Task: estimate the PBEsol result for Ag3C3N3TeS2 (Cm) (remark: doubtful: it relaxed to a cell whose proportions differ from the given one's by over 8%).
Answer: theoretical band gap 2.02 eV

Q: What does PBEsol give for KNa2BiBr6 (R3) (-0.8% (0001) biaxial strain)?
A: The energy relative to the unstrained cell is 0.298 meV/atom and the mean in-plane stress, positive in tension is -0.180 GPa.

Task: estimate the SOGGA result for ErTeF (P4/nmm).
Answer: net magnetic moment 0.89 μB per atom

Task: estimate the PET-OMAD-S (machine-learned potential) result for RuAl2 (Pnma).
Answer: bulk modulus 165 GPa